r²SCAN run on Pd8Si2S (space group #12) finished: ⟨q_Bader⟩(Pd) = -0.20 e, ⟨q_Bader⟩(Si) = 1.01 e, ⟨q_Bader⟩(S) = -0.45 e
r²SCAN+rVV10 run on PbBrCl5 (space group #15) finished: ⟨q_Bader⟩(Pb) = 1.69 e, ⟨q_Bader⟩(Br) = 0.20 e, ⟨q_Bader⟩(Cl) = -0.38 e
r²SCAN run on spinel MgRh2O4 finished: ⟨q_Bader⟩(Mg) = 1.75 e, ⟨q_Bader⟩(Rh) = 1.36 e, ⟨q_Bader⟩(O) = -1.12 e
r²SCAN run on Ag6GaSn (space group #123) finished: ⟨q_Bader⟩(Ag) = -0.09 e, ⟨q_Bader⟩(Ga) = 0.25 e, ⟨q_Bader⟩(Sn) = 0.26 e
r²SCAN run on Y3TiAl8 (space group #160) finished: ⟨q_Bader⟩(Y) = 1.38 e, ⟨q_Bader⟩(Ti) = 0.87 e, ⟨q_Bader⟩(Al) = -0.63 e
r²SCAN run on VRh6Al (space group #123) finished: ⟨q_Bader⟩(V) = 1.31 e, ⟨q_Bader⟩(Rh) = -0.55 e, ⟨q_Bader⟩(Al) = 2.01 e
r²SCAN run on K3LiHf2S6 (space group #12) finished: ⟨q_Bader⟩(K) = 0.80 e, ⟨q_Bader⟩(Li) = 0.91 e, ⟨q_Bader⟩(Hf) = 2.29 e, ⟨q_Bader⟩(S) = -1.32 e
r²SCAN run on IrPd2In3 (space group #65) finished: ⟨q_Bader⟩(Ir) = -1.04 e, ⟨q_Bader⟩(Pd) = -0.57 e, ⟨q_Bader⟩(In) = 0.73 e